Calculated properties

| crystal | case | theory | remark | minimum energy thermochemically required for the reaction at 0 K [eV] |
|---|---|---|---|---|
| the gas-phase dissociative ionization e⁻ + NbCl4(NCO) → NbCl4 + NCO⁺ + 2 e⁻ | - | CCSD(T)//ωB97X-D3(BJ) | not checked against measurements; some of this molecule's thresholds have a large triples correction | 14.90 |
| gas-phase ion-pair formation e⁻ + Pt(CO)3(SMe2) → Pt(CO)3⁻ + Me2S⁺ + e⁻ | - | PBE0-D3(BJ)//ωB97X-D3(BJ) | not checked against measurements | 7.56 |
| the gas-phase dissociative ionization e⁻ + In(NH2)(NHtBu)2 → In(NH2)(NHtBu)⁺ + NHtBu + 2 e⁻ | - | r2SCAN-D4//ωB97X-D3(BJ) | not checked against measurements | 8.81 |
| gas-phase dissociative ionization e⁻ + IrCp(vtms) → IrCp⁺ + SiMe3(vinyl) + 2 e⁻ | vtms: vinyltrimethylsilane | ωB97M-V//ωB97X-D3(BJ) | not checked against measurements | 9.78 |
| the gas-phase ion-pair formation e⁻ + VPhCl3 → VPhCl2⁺ (rearranged) + Cl⁻ + e⁻ | - | r2SCAN-D4//ωB97X-D3(BJ) | not checked against measurements | 7.72 |
| Cr⁻ + C6H6 channel in DEA to Cr(C6H6) in the gas phase | - | B2GP-PLYP-D3(BJ)//ωB97X-D3(BJ) | not checked against measurements | -0.21 |
| the gas-phase dissociative ionization e⁻ + BCl2(NEt2) → BCl(NEt2)⁺ + Cl + 2 e⁻ | - | CCSD(T)//ωB97X-D3(BJ) | not checked against measurements | 11.31 |
| the gas-phase dissociative electron attachment e⁻ + MnCp(CO)(SMe2) → MnCp(CO)⁻ + Me2S | - | r2SCAN-D4//ωB97X-D3(BJ) | not checked against measurements | 0.21 |
| gas-phase dissociative electron attachment e⁻ + NbF5(NMe3) → NbF5⁻ + NMe3 | - | r2SCAN-D4//ωB97X-D3(BJ) | not checked against measurements | -0.29 |
| Y(i-C3H7)Cl2(g) + e⁻ → YCl2⁻(g) + i-C3H7(g) | - | CCSD(T)//ωB97X-D3(BJ) | not checked against measurements | 1.02 |
| ionizing collision of an electron with a free WFCl5 molecule producing WCl5 + F⁺ + 2e | - | CCSD(T)//ωB97X-D3(BJ) | not checked against measurements; some of this molecule's thresholds have a large triples correction | 21.06 |
| gas-phase dissociative electron attachment e⁻ + La(NH2)(OEt)2 → La(OEt)2⁻ + NH2 | - | PBE0-D3(BJ)//ωB97X-D3(BJ) | not checked against measurements | 3.15 |
| gas-phase dissociative ionization e⁻ + P(NMe2)3 → P(NMe2)2 + NMe2⁺ (rearranged) + 2 e⁻ | - | B2GP-PLYP-D3(BJ)//ωB97X-D3(BJ) | not checked against measurements | 8.64 |
| gas-phase ion-pair formation e⁻ + SnH3(hmds) → SnH2(hmds)⁺ + H⁻ + e⁻ | hmds: bis(trimethylsilyl)amido | PBE0-D3(BJ)//ωB97X-D3(BJ) | not checked against measurements | 8.87 |
| gas-phase dissociative ionization e⁻ + SbCl2(NEtMe) → SbCl(NEtMe) + Cl⁺ + 2 e⁻ | - | r2SCAN-D4//ωB97X-D3(BJ) | not checked against measurements | 16.54 |
| the gas-phase dissociative ionization e⁻ + Cr(C2Me2)(CO)4 → Cr(C2Me2)(CO)3 + CO⁺ + 2 e⁻ | C2Me2: 2-butyne | r2SCAN-D4//ωB97X-D3(BJ) | not checked against measurements; a ground state's spin is unsure | 15.82 |
| gas-phase dissociative ionization e⁻ + PhCF3 → Ph + CF3⁺ + 2 e⁻ | parent molecule: trifluoromethylbenzene | CCSD(T)//ωB97X-D3(BJ) | - | 13.79 |
| the gas-phase dissociative ionization e⁻ + Pd(OH)(hfac) → Pd(hfac) + OH⁺ + 2 e⁻ | hfac: hexafluoroacetylacetonato | ωB97M-V//ωB97X-D3(BJ) | not checked against measurements | 15.21 |
| gas-phase ion-pair formation e⁻ + Ni(CO)2(NCMe) → Ni(CO)(NCMe)⁻ (rearranged) + CO⁺ + e⁻ | NCMe: acetonitrile | CCSD(T)//ωB97X-D3(BJ) | not checked against measurements; some of this molecule's thresholds have a large triples correction; spin-contaminated | 14.90 |
| the gas-phase ion-pair formation e⁻ + Hf(NiPr2)(OMe)3 → Hf(OMe)3⁻ + NiPr2⁺ (rearranged) + e⁻ | - | ωB97M-V//ωB97X-D3(BJ) | not checked against measurements | 8.28 |
| gas-phase dissociative ionization e⁻ + S(NHMe)(NEtMe) → S(NEtMe) + NHMe⁺ (rearranged) + 2 e⁻ | - | ωB97M-V//ωB97X-D3(BJ) | not checked against measurements | 8.20 |
| gas-phase ion-pair formation e⁻ + Se(NEt2)(OH) → Se(OH)⁻ + NEt2⁺ (rearranged) + e⁻ | - | B2GP-PLYP-D3(BJ)//ωB97X-D3(BJ) | not checked against measurements | 5.60 |
| the gas-phase dissociative electron attachment e⁻ + ZrCp(OH)2 → ZrCp(OH) + OH⁻ | - | CCSD(T)//ωB97X-D3(BJ) | not checked against measurements | 3.73 |
| gas-phase dissociative electron attachment e⁻ + CoF(iPr-amd) → Co(iPr-amd) + F⁻ | iPr-amd: N,N'-diisopropylacetamidinato | B2GP-PLYP-D3(BJ)//ωB97X-D3(BJ) | not checked against measurements; spin-contaminated; an electronic state is unsure | 2.66 |
| gas-phase dissociative ionization e⁻ + Nb(NMe2) → Nb + NMe2⁺ (rearranged) + 2 e⁻ | - | ωB97M-V//ωB97X-D3(BJ) | not checked against measurements | 9.10 |
| dissociative ionization of isolated HfCl3(hexamethyldisilazide) by electron impact, forming HfCl3 plus a rearranged hexamethyldisilazide cation and 2 electrons | hmds: bis(trimethylsilyl)amido | ωB97M-V//ωB97X-D3(BJ) | not checked against measurements | 10.62 |
| gas-phase EI fragmentation NbF4Cl + e⁻ → [NbF4]⁺ + Cl + 2e⁻ | - | CCSD(T)//ωB97X-D3(BJ) | not checked against measurements | 11.81 |
| gas-phase dissociative electron attachment e⁻ + YCp2(SiH3) → YCp2⁻ + SiH3 | - | PBE0-D3(BJ)//ωB97X-D3(BJ) | not checked against measurements | 2.39 |
| gas-phase dissociative ionization e⁻ + PdF(hfac) → Pd(hfac)⁺ + F + 2 e⁻ | hfac: hexafluoroacetylacetonato | r2SCAN-D4//ωB97X-D3(BJ) | not checked against measurements | 11.93 |
| gas-phase dissociative ionization e⁻ + FeCpEt(CO)2 → FeEt(CO)2 + Cp⁺ + 2 e⁻ | - | ωB97M-V//ωB97X-D3(BJ) | not checked against measurements | 11.56 |
| gas-phase dissociative ionization e⁻ + RuCpEt → RuCp⁺ + C2H5 + 2 e⁻ | - | CCSD(T)//ωB97X-D3(BJ) | not checked against measurements; some of this molecule's thresholds have a large triples correction | 8.95 |
| the gas-phase dissociative ionization e⁻ + Ti(CH2tBu)Cl3 → Ti(CH2tBu)Cl2⁺ (rearranged) + Cl + 2 e⁻ | - | B2GP-PLYP-D3(BJ)//ωB97X-D3(BJ) | not checked against measurements | 11.16 |